crystal	theory	remark	Φ_m,eff [eV]
Be3Sb on amorphous Al2O3	r²SCAN	a learned potential made the glass; this method failed a lab check: effective work function on HfO₂	3.609
largely disordered Ni3Hf/ZrO2 gate stack, with 4.5 O/nm² at the interface	r²SCAN	a learned potential made the glass; this method failed its lab check	3.907
Ti3Hf/ZrO2 gate stack	r²SCAN	a learned potential made the glass; this method failed a lab check: effective work function on HfO₂	3.732
Ta3Sn/Al2O3 gate stack	r²SCAN	a learned potential made the glass; this method failed a lab check: effective work function on HfO₂	4.324